DFT results

In3NPAs (No. 156) by PBEsol (remark: without LO-TO splitting) => maximum zone-center phonon frequency (no LO-TO splitting) 493 cm^-1
ScYSe3 (No. 11), in the unit cell of ScBiSe3 by PBEsol (remark: without LO-TO splitting) => maximum zone-center phonon frequency (no LO-TO splitting) 288 cm^-1
In2SnBi2 (C2/m), +1% biaxial strain in the (100) plane by PBEsol (remark: without LO-TO splitting) => maximum zone-center phonon frequency (no LO-TO splitting) 108 cm^-1
ordered Ge0.5Si0.5O2 (No. 65), +1% (001) biaxial strain by r2SCAN (remark: without LO-TO splitting) => maximum zone-center phonon frequency (no LO-TO splitting) 886 cm^-1
ordered Hf0.25Zr0.25Ti0.5NiGe (No. 6), +1.12% shear deformation between [010] and [001] by HSE06 (remark: without LO-TO splitting) => maximum zone-center phonon frequency (no LO-TO splitting) 298 cm^-1
CdSn2I6 (No. 12), +0.5% uniaxial deformation along [100] by r²SCAN+rVV10 (remark: without LO-TO splitting) => maximum zone-center phonon frequency (no LO-TO splitting) 140 cm^-1
AgGaSeTe (No. 9) by r2SCAN (remark: without LO-TO splitting) => maximum zone-center phonon frequency (no LO-TO splitting) 229 cm^-1
Cd3HgS2Te2 (P3m1) by PBEsol (remark: without LO-TO splitting) => maximum zone-center phonon frequency (no LO-TO splitting) 273 cm^-1
Ag2MgGeTe4 (No. 121), in the unit cell of K2MgGeTe4 by PBEsol (remark: without LO-TO splitting) => maximum zone-center phonon frequency (no LO-TO splitting) 229 cm^-1
W2TiMoS8 (P3m1) by rVV10 (remark: without LO-TO splitting) => maximum zone-center phonon frequency (no LO-TO splitting) 434 cm^-1
A15 Ti3Pt by EAM (force field) (remark: without LO-TO splitting) => maximum zone-center phonon frequency (no LO-TO splitting) 419 cm^-1
Li2CdSnS4 (I-42m), +1.5% biaxial strain in the (001) plane by r2SCAN (remark: without LO-TO splitting) => maximum zone-center phonon frequency (no LO-TO splitting) 372 cm^-1